Simulation summary

Within DFT (PBEsol), the (110) surface of Pt8Ga (space group I4/mmm) (11.7 Å film) is found to have an electronic density of states near the Fermi level (within about 0.2 eV) of 1.067 states/eV per atom. A (110)-oriented surface of MnRuNiAl intermetallic (space group F-43m) (6.2 Å slab) was studied in DFT (PBEsol), where its electronic density of states near the Fermi level (within about 0.2 eV) equals 1.008 states/eV per atom, its near-E<sub>F</sub> spin polarization equals 18.43 % and its maximum site-projected spin moment equals 3.319 μ_B. Within HSE06 hybrid DFT, β-Po(11-20) surface (11.9 Å slab) (remark: doubtful) is found to have an electronic density of states near the Fermi level (within about 0.2 eV) of 0.463 states/eV per atom. Within HSE06 hybrid DFT, Ta<sub>2</sub>Nb<sub>2</sub>CN<sub>3</sub>(11-20) surface (space group P-3m1) (6.1 Å slab) is found to have an electronic density of states near the Fermi level (within about 0.2 eV) of 0.311 states/eV per atom. Within r2SCAN meta-GGA, Ti3RhZn2 (space group P4mm) is found to have an electronic density of states near the Fermi level (within about 0.2 eV) of 0.604 states/eV per atom. A (010)-oriented surface of Ca<sub>3</sub>Pd<sub>4</sub>Sn<sub>2</sub> intermetallic (space group C2/m) (6.8 Å slab) was studied in r2SCAN meta-GGA (remark: doubtful), where its electronic density of states near the Fermi level (within about 0.2 eV) equals 0.614 states/eV per atom. A (110)-cut slab of Zr<sub>2</sub>TaFe intermetallic (thickness ≈ 9 Å, Mn substituted for the outermost Fe) was studied in r2SCAN meta-GGA, where its electronic density of states near the Fermi level (within about 0.2 eV) equals 0.928 states/eV per atom. Within HSE06 hybrid DFT, the (100) surface of SrCu3Ge2 (space group C2/m) (7.1 Å film) (remark: doubtful) is found to have an electronic density of states near the Fermi level (within about 0.2 eV) of 0.346 states/eV per atom. Within DFT (PBEsol), a (110)-oriented surface of Ta<sub>5</sub>Mo<sub>4</sub> intermetallic (space group I4/mmm) (6.8 Å slab) is found to have an electronic density of states near the Fermi level (within about 0.2 eV) of 0.935 states/eV per atom. Within HSE06 hybrid DFT, MnNi<sub>2</sub>Zn intermetallic (space group I4/mmm) (remark: doubtful: the cells may be in different spin or electronic states, so their differences needn't come from the stated change) is found to have an electronic density of states near the Fermi level (within about 0.2 eV) of 0.277 states/eV per atom and a near-E<sub>F</sub> spin polarization of -9.89 %. The (010) surface of W3Mo2Ni (space group Amm2) (6.4 Å film) was studied in HISS, where its electronic density of states near the Fermi level (within about 0.2 eV) equals 0.434 states/eV per atom. A (001)-cut slab of magnesium tantalum germanide (MgTaGe) (film thickness ~14 Å, plane indexed on the ordered lattice, Al replacing the outermost Mg atoms) was studied in r2SCAN meta-GGA, where its electronic density of states near the Fermi level (within about 0.2 eV) equals 0.429 states/eV per atom.